Ga₂Sb₂TeS₃Se₂ in #1
functional: HISS
volume: 30 Å³ per atom